{"formula": "orthorhombic La3B4", "sg": "Immm", "case": "Vac_B⁰ defect (site 1 of 2), 35-atom cell, B-rich growth conditions", "xc": "PET-OMAD-S (machine-learned potential)", "E_f [eV]": 1.60}
{"formula": "tetragonal ordered Cd0.8Zn0.2Se0.2Te0.8", "sg": "I-4m2", "case": "Te_Cd⁰ defect (next to 2 Se and 2 Te), 30-site supercell, all Δμ = 0 relative to the elemental phases", "xc": "optB88-vdW", "remark": "doubtful: it includes the strain energy of another functional's geometry", "E_f [eV]": 2.64}
{"formula": "hexagonal InRh2Ba (10-10) surface", "sg": "P6_3/mmc", "case": "8.0-Å-thick slab", "xc": "DFT (PBEsol)", "E_surf [J m-2]": 1.35}
{"formula": "hexagonal Ga3ZnSc3Ge2", "sg": "P-62m", "xc": "hybrid DFT (HSE06)", "calculated band-gap energy [eV]": 0.00}